Formula & Symmetry & Case & Functional & Remark & Result \\
\hline
Al(N(CH₃)₂)3Cl adsorbed on the Al-terminated Ni₂Al₃(101̄1) surface & - & - & rev-vdW-DF2 & this method missed its lab check & formation energy (against Al(s), CH4(g), NH3(g), HCl(g) and H2(g)) 0.10 eV \\
near-interface H interstitial in the o-HfO₂(100)/a-SiO₂ stack & - & orthorhombic HfO₂, 4.0 Å from interface 2, O CN = 1 at q = +1, Hf CN = 3 at q = -2 & HSE06 hybrid DFT & one site in one model; one charge is only metastable; its depth differs with its charge; this method missed its lab check & transition level above valence band of orthorhombic HfO2 (-1/-2) 6.18 eV; transition level below conduction band of orthorhombic HfO2 (-1/-2) -0.15 eV; transition level above valence band of amorphous SiO2 (-1/-2) 6.58 eV; transition level below conduction band of amorphous SiO2 (-1/-2) 0.89 eV \\
bixbyite In2O3 & Ia-3 & Mg on In's site next to a vacancy of In, on the In site with 6 O neighbours at a mean 2.18 Å and the In site with 6 O neighbours at a mean 2.19 Å, net spin 2 μB at charge 0 and 1 μB at charge -1 & r2SCAN meta-GGA & such energies were too low in their lab check & vertical photoionization energy (electron release from charge -1) 1.48 eV \\
the reaction Hf(NH2)I* → HfI* + NH2* on Hf/N-terminated HfN(100) & - & - & rev-vdW-DF2 & this method missed its lab check & activation barrier from the adsorbed reactant 1.56 eV \\
gaseous W(PF3) & - & name: (trifluorophosphine)tungsten & binary-encounter-Bethe (BEB) theory on G0W0 levels//ωB97X-D3(BJ) & not checked against measurements; a ground state's spin is unsure & total electron-impact ionization cross section at 50 eV 13.1 Å²; total electron-impact ionization cross section at 70 eV 13.8 Å²; total electron-impact ionization cross section at 100 eV 13.6 Å²; total electron-impact ionization cross section at 200 eV 11.2 Å²; total electron-impact ionization cross section at 500 eV 6.83 Å²; total electron-impact ionization cross section at 1000 eV 4.21 Å² \\
Si-site vacancy with 3 H atoms added, near the interface of SiO₂ on (001) Si (model 2) & - & z = 2.7 Å into Si, with z = 0 at interface 1 & r2SCAN meta-GGA & one site in one model; includes a wider rearrangement of the stack; not checked against measurements & passivation reaction energy (negative if exothermic) exchanging atoms with H2 molecules (Fermi level at mid-gap of Si) -1.89 eV \\
perovskite SrTiO3 with 4 Ba for Sr in 8 formula units & - & one quasi-random cell, (111) film clamped to the lattice of SrRuO3, space group Cc & r2SCAN+rVV10 & not checked against measurements; for one orientation of the dopants & largest displacement of O from its ideal site 0.06 Å \\
decomposition of Al(C₂H₅)₃* to Al(C₂H₅)₂* + C₂H₅* on acac-covered Al/Ni-terminated NiAl(110) at 2.4 acac/nm² & - & 1.64 nm² cell, acac: acetylacetonate & RPBE//rev-vdW-DF2 & the reactant is unbound in this method, so this means little & activation barrier from the adsorbed reactant 0.04 eV \\
HBr adsorbed on GaAs(100)-(2×2), ending in As dimers with one H each & - & associative (non-dissociative) adsorption at 0.78 nm⁻² & r2SCAN+rVV10 & - & deformation energy of the surface 0.02 eV; deformation energy of the adsorbate 0.03 eV; interaction energy of the deformed adsorbate and surface -0.42 eV; nonlocal dispersion term of the adsorption energy -0.16 eV; zero-point energy change on adsorption 0.02 eV; highest harmonic wavenumber of the adsorbate 2037 cm-1 \\
amorphous In-Ga-Zn oxide (In:Ga:Zn = 2:1:1) & - & Ga atom (neighbours O at 1.82, 1.82 and 1.94 Å; H at 1.63 Å; nearest metal In at 3.10 Å; 1.63 Å from the defect) at an O vacancy holding one H (charge +1; as H on metal; the missing O was bonded to 1 In and 2 Ga; nearest metals Ga at 1.7 Å, Ga at 2.2 Å, In at 2.3 Å, In at 3.0 Å and Zn at 3.4 Å) & HSE06 on r2SCAN geometries & such values missed their lab check; a learned potential made the glass; the sign means little, as η is near 1 & quadrupole coupling C_Q of ⁷¹Ga -21.3 MHz; field-gradient asymmetry η 0.90 \\
WCl₅/AlN(101̄0), clean surface & - & associative (non-dissociative) adsorption at 1.08 nm⁻² & r2SCAN+rVV10 & at best metastable, as a reacted form is lower in r2SCAN+rVV10 & shortest bond from adsorbate Cl to surface Al 2.21 Å; shortest bond from adsorbate W to surface N 2.06 Å; largest change in W-Cl bond length on adsorption 0.392 Å \\
bare ZrN(100) surface & - & ordered monolayer of the carboxylic acid C13H26O2 (R-COOH → RCOO* + ½ H2, R = dodecyl) & optB88-vdW on rev-vdW-DF2 geometries & this kind of calculation missed its lab check & packing density with the lowest energy per molecule (out of 3.18, 3.82 and 4.77) 3.82 molecules/nm² \\
monoclinic As₂Se₃ (arsenic triselenide) & C2/m & Co interstitial & r2SCAN+rVV10 & a lower state may be missing & unpaired electrons (charge +3) 0.0; unpaired electrons (charge +1) 2; unpaired electrons (charge 0) 1; local moment on the Co atom (charge +1, in its PAW sphere) 1.74 μB; local moment on the Co atom (charge 0, in its PAW sphere) 1.20 μB \\
SiHI2 adsorbed on Si-terminated CoSi2(111) precovered with 6.3 CH2CHCH2 per nm² & - & 1.12 nm² cell & RPBE//rev-vdW-DF2 & the same calculation in rev-vdW-DF2 missed its lab check on clean surfaces; the surface itself rearranges; only a state on top of the layer, and a chemisorbed one may have been missed; the search may have missed a lower arrangement of the layer & formation energy (against HI(g), SiH4(g) and H2(g)) 0.37 eV \\
wurtzite beryllium oxide & P6₃mc & H–Li complex (Hᵢ–Li_Be), ground-state configuration in each charge state & HSEsol & the pair may not be bound; not checked against measurements & transition level above valence band (0/-2) 6.40 eV; pressure coefficient of the transition level's height above the valence band (0/-2) 18 meV/GPa; pressure coefficient of the transition level's depth below the conduction band (0/-2) 32 meV/GPa \\
orthorhombic Mo₂C (dimolybdenum carbide) & Pbcn & vacancy-mediated Ca diffusion, substituting for Mo, with an Mo vacancy partner, cell setting a < c < b & optB86b-vdW on r2SCAN geometries & not checked against measurements; activation energies built on it missed their lab check & migration barrier (along [001]) 3.69 eV; upper bound on the migration barrier (within the (010) plane) 3.75 eV; upper bound on the migration barrier (in all three dimensions) 3.88 eV; top of the highest hop in which the guest moves (above the lowest guest-vacancy pair) 2.79 eV \\
interstitial oxygen close to the interface of amorphous Al₂O₃ with the (001) face of In₂O₃ in the bixbyite structure & - & 0.0 Å into the amorphous Al2O3 from interface 2, bonded to 2 Al + 1 O at charge +2, bonded to 4 In at charge -2, Fermi level at the VBM of bixbyite In2O3, against O2 molecules & HISS & one site in one model; not converged with the cell's size; not checked against measurements & formation energy (charge +2) -2.38 eV \\
silicon (100)-(2×1) surface with one OH group and one hydrogen atom per dimer and the groups lined up on one side of the row & - & those unreacted O-H bonds that were held in place (3 per cell) around the step O-H* + SiMe3(NMe2) → O-SiMe3* + HNMe2, simulation cell of 1.2 nm² & finite-field PBEsol & not checked against measurements; each bond is taken as a local mode & summed infrared intensity of their stretches (before the step, field normal to the surface) 51 km/mol \\
hexagonal VN (vanadium nitride) & P6̄m2 & interstitial F diffusion, via a kick-out step in which F replaces a lattice N atom & r2SCAN meta-GGA & not checked against measurements; a lower path may have been missed & migration barrier for diffusion in three dimensions (without zero-point energy) 4.05 eV; migration barrier for diffusion in three dimensions (with zero-point energy) 4.00 eV \\
the reaction Al(Me-amd)Cl2* → Al(Me-amd)Cl* + Cl* on Al/Ru-terminated RuAl(110) & - & Me-amd: N,N'-dimethylacetamidinate & optB88-vdW//rev-vdW-DF2 & this method puts whole depositions too far uphill & reaction energy (each species adsorbed separately) -0.03 eV \\
aqueous oxidation of the Ge-H bond of Ge(GeH₃)₃-H (a germanium cluster model) by H₂O₂ with HF & - & one-step oxidation by 1 molar preassociated etchant with 3 added explicit waters & ωB97M-V/SMD//B3LYP-D4 & this method missed its lab check; probably too high, as this functional overestimates saddles with a long O-O bond & Gibbs energy of the transition state relative to the separated reactants (Ge-O forms, H-O forms, Ge-H breaks, O-O breaks and H transfer, 25 °C) 139.7 kJ/mol \\
dissociation of adsorbed H₂O into adsorbed OH and H on Cl-precovered Ir(111) (7.8 Cl atoms per nm²) & - & A = 1.03 nm² & harmonic transition-state theory on rev-vdW-DF2 & this method missed its lab check on clean surfaces' barriers; the layer rearranges into a higher form than its reference, and a lower one may exist; the search may have missed a lower arrangement of the layer & log10 of the forward rate constant in s⁻¹ (200 °C) -1.6; log10 of the forward rate constant in s⁻¹ (300 °C) 1.0; log10 of the forward rate constant in s⁻¹ (400 °C) 2.8; log10 of the backward rate constant in s⁻¹ (300 °C, per site at unit coverages) 9.9; log10 of the reaction probability per collision from the gas (300 °C, if the layer doesn't block it) -9.0 \\
Sn(NH₂)Cl₃ + NH₃ → Sn(NH₂)₂Cl₂ + HCl (gas-phase protonolysis) & - & - & ωB97M-V//ωB97X-D3(BJ) & this method missed its lab check on activation energies; the saddle lies below the separated products & activation enthalpy at 298 K (from separated reactants, singlet path) 40.8 kJ/mol \\
dissociation of adsorbed MoO₂I₂ into adsorbed MoO₂I and I on H-precovered Mo(321) (10.8 H atoms per nm²) & - & A = 1.11 nm² & harmonic transition-state theory on r2SCAN+rVV10//rev-vdW-DF2 & the same calculation in rev-vdW-DF2 missed its lab check on clean surfaces' barriers; the layer rearranges into a higher form than its reference, and a lower one may exist; it may split as it lands; may be too fast, as any rise to the separated fragments isn't counted & log10 of the forward rate constant in s⁻¹ (200 °C) 11.5; log10 of the forward rate constant in s⁻¹ (300 °C) 11.7; log10 of the forward rate constant in s⁻¹ (400 °C) 11.9 \\
a 2-atom Co cluster on bare rutile TiO2(110) & - & lowest form found, unreacted with the surface & rev-vdW-DF2 & the same calculation in r2SCAN+rVV10 missed its lab check; an atom lies within the surface; the lowest form lies wholly beneath the top layer; depends on the slab's thickness & binding energy per atom against isolated adatoms (positive if bound) -0.12 eV; energy to detach one atom as an isolated adatom -0.24 eV; energy per atom relative to the bulk metal 2.00 eV; binding energy per atom against free atoms (positive if bound) 3.18 eV \\
cubic C (carbon) & Fd3̄m & Ge–Al complex (Ge_C–Al_C), ground-state configuration in each charge state & HSE06 hybrid DFT & the pair may not be bound & transition level above valence band (0/-1) 3.13 eV; pressure coefficient of the transition level's height above the valence band (0/-1) 10 meV/GPa; pressure coefficient of the transition level's depth below the conduction band (0/-1) -4 meV/GPa \\
missing O atom near the interface of amorphous ZrO₂ with amorphous Al₂O₃ & - & 3-coordinated site (all Al) in a-Al₂O₃, 4.1 Å away from interface 1, EF at the top of the a-ZrO₂ valence band, μ set by molecular O₂ & HISS & one site in one model; a nearby site is lower; a lower state of another sort isn't counted; a lower structure may be missing; not checked against measurements & formation energy (charge +2) -2.62 eV \\
a-InGaZnO (In:Ga:Zn = 10:1:1) & - & In atom (bonded to 5 O; to 6 O without the defect; 2.77 Å from the defect) at an O vacancy (charge +2; the missing O was bonded to 3 In and 1 Ga; nearest metals Ga at 2.2 Å, In at 2.3 Å, In at 2.8 Å and Ga at 3.9 Å) & r2SCAN meta-GGA & such values missed their lab check, which had only other elements; a learned potential made the glass; includes a lasting rearrangement of the glass & quadrupole coupling C_Q of ¹¹⁵In -273 MHz; field-gradient asymmetry η 0.65 \\
Pca2_1 ZrO₂ (001) slab in vacuum (6 cation layers) & - & polar axis ∥ c, NH₃ coverage of 2 per 27 Å² cell on each face, face signs from as-cut P & PBEsol on r2SCAN+rVV10 geometries & not checked against measurements; the film left that phase as it relaxed, and what it became depends on the search & excess energy per surface area (mean of both faces, relative to the crystal and free NH3 at 0 K) 0.283 J/m²; energy relative to the bulk monoclinic (P21/c) phase and free NH3 at 0 K 130.8 meV per cation \\
HF attack on a Si(GeH₃)(OH)₂-GeH₃ cluster representing SiGe with Si–Ge bond rupture in aqueous medium & - & associative pathway, 6 additional explicit waters, etchant concentration 1 mol/L & ωB97M-V/SMD//B3LYP-D4 & this method missed its lab check; the change with temperature is unreliable; ωB97M-V's barriers for Ge and SiGe are far above those from measured etch rates & Gibbs energy barrier at 80 °C (largest rise from the reactants or any minimum reached first) 66.4 kJ/mol; log10 of the Eyring rate per bond in s⁻¹ (80 °C, 1 mol/L of etchant) 3.0 \\
elementary step Ni(PF₃)₃* → Ni(PF₃)₂* + PF₃* over (Ni,Si)-terminated NiSi(010) indexed with b < a < c & - & - & harmonic transition-state theory on optB88-vdW//rev-vdW-DF2 & the same calculation in rev-vdW-DF2 missed its lab check on barriers & log10 of the backward rate constant in s⁻¹ (300 °C, per site at unit coverages) 5.5 \\
F-43m ZnSe host with nitrogen incorporated at 3.12% of the selenium lattice positions (6.9×10²⁰ cm⁻³) & - & non-SOC calculation, ordered array of neutral impurities, host at its undoped r2SCAN lattice constants & LAK on r2SCAN geometries & the same calculation in HSE06 missed its lab check & computed change in the band gap (undoped host with as many holes in jellium) 0.013 eV; rise of the absorption edge (undoped host with as many holes in jellium) 0.282 eV; optical effective mass (undoped host with as many holes in jellium) 0.721 m_e; unscreened plasma energy (undoped host with as many holes in jellium) 1.15 eV \\